Calculated properties

Q: What does HSE06 hybrid DFT give for Ca2Ti2SnSiO10 [C2] (+0.75% biaxial strain in the (010) plane)?
A: The theoretical Eg (direct) is 4.425 eV, the energy difference ΔE with respect to the unstrained lattice is 0.840 meV per atom and the mean biaxial stress (tension positive) is 1.429 GPa.

Q: What does DFT (PBEsol) give for Na2TaBiO6 [R3]?
A: The electron band mass is 0.49 m_0.

Task: estimate the PET-OMAD-S (machine-learned potential) result for In2AlP3 [Cmc2_1, orthorhombic].
Answer: mean phonon thermal conductivity κph at a temperature of 300 K 24.18 W m⁻¹ K⁻¹ and directionally averaged lattice thermal conductivity at 300 K without isotope scattering 24.25 W m⁻¹ K⁻¹

Task: estimate the r2SCAN+D3(BJ)-ATM result for BaSr2Al2MoO9 [P-3m1].
Answer: V/N 11.6 Å3/atom

Q: What does DFT (PBEsol) give for ilmenite-type ZnSnO3 [R-3] (+2.4% uniaxial strain along [0001])?
A: The V/N is 11.6 Å3/atom.

Q: What does DFT (PBEsol) give for B2In2PAs3 [Cm, monoclinic]?
A: The density of electronic states g(E) within roughly 0.4 eV on either side of the Fermi level is 0.157 states/eV per atom and the Γ-point frequency of the computational cell's topmost phonon branch is 658.2 cm^-1.

Q: What does vdW-DF3-opt2 give for ordered Hf0.5Zr0.5SeTe [P3m1, trigonal]?
A: The formation energy per atom is -1.14 eV per atom.

Q: What does r2SCAN0+SOC give for Ga2AlB2Sb5 [R3m, rhombohedral]?
A: The V/N is 24.0 Å3/atom.

Task: estimate the HSE06 hybrid DFT result for SrScGa2 [Amm2, orthorhombic].
Answer: density of electronic states g(E) within roughly 0.2 eV on either side of the Fermi level 0.465 states/eV per atom and mean Fermi velocity ⟨vF⟩ 4.698 10⁵ m/s

Task: estimate the PET-MAD-S 1.6 (machine-learned potential) result for Mg3GeN3 [R-3, rhombohedral].
Answer: V/N 13.2 Å3/atom

Q: What does MACE-MPA-0 (machine-learned potential) give for Y3TaSe7 [Cmcm, orthorhombic]?
A: The compression modulus is 52 GPa.

Task: estimate the DFT (PBEsol) result for Sc2PtCuAl4 [Amm2, orthorhombic].
Answer: V/N 16.5 Å3/atom

Q: What does HSE06 hybrid DFT give for LaGaSe2 [P2_1, monoclinic] (at 1 GPa) (remark: without LO-TO splitting)?
A: The highest phonon wavenumber at q = 0 (without LO–TO splitting) is 233 cm^-1.

Q: What does SevenNet-l3i5 (machine-learned potential) give for TaVTi4Ga2 [I4/mmm, tetragonal] (ε_biax = +2% in the (001) plane, all other strains zero) (remark: doubtful: it relaxed to a cell whose proportions differ from the given one's by over 8%)?
A: The energy difference ΔE with respect to the unstrained lattice is 9.910 meV per atom and the mean biaxial stress (tension positive) is 4.715 GPa.

Q: What does MS2 give for Y2ZnGa [P4/mmm, tetragonal]?
A: The formation energy per atom is -0.52 eV per atom.

Q: What does DFT (PBEsol) give for ordered Cs0.25Rb0.75PbI3 [Pm, monoclinic]?
A: The compression modulus is 14 GPa.

Q: What does HISS give for ordered In0.375Ga0.625Se0.625S0.375 [P3m1, trigonal] (at 2 GPa)?
A: The theoretical Eg (direct) is 2.023 eV.

Task: estimate the HLE16 result for K2Ba2GaBO6 [Cm, monoclinic] (remark: doubtful).
Answer: harmonic average of the effective mass of holes over crystal directions 9.069 m_0

Q: What does r2SCAN meta-GGA give for ordered Zn0.75Hg0.25Te [R3m, rhombohedral]?
A: The formation energy per atom is -0.46 eV per atom.

Q: What does r2SCAN-L give for ZrTaSi [P4/nmm, tetragonal]?
A: The density of electronic states g(E) within roughly 0.4 eV on either side of the Fermi level is 0.421 states/eV per atom.

Q: What does r2SCAN meta-GGA give for BiInO3 [Pna21] (+2.4% biaxial strain in the (001) plane, other dimensions held)?
A: The energy difference ΔE with respect to the unstrained lattice is 13.86 meV per atom and the mean biaxial stress (tension positive) is 6.156 GPa.

Task: estimate the r2SCAN meta-GGA result for GeSi3C3Sn [Cm, monoclinic] (ε_biax = +1% in the (010) plane, all other strains zero).
Answer: theoretical Eg (direct) 0.401 eV

Task: estimate the SCAN0 result for ordered In0.25Al0.75Sb0.75As0.25 [R3m, rhombohedral].
Answer: theoretical Eg (direct) 1.198 eV

Task: estimate the r2SCAN+D4 result for ordered In0.5Al0.25Ga0.25P0.5Sb0.5 [Pm, monoclinic].
Answer: formation energy per atom -0.29 eV per atom